Within RPBE, O at the Σ3 STGB (boundary plane (111), tilt axis [1-10]) in bcc W (areal solute density 1.44 atoms/nm²) (remark: the same calculation in r2SCAN missed its lab check) is found to have a segregation energy from its most stable site in bulk W (negative if bound) (most stable site) of -2.97 eV.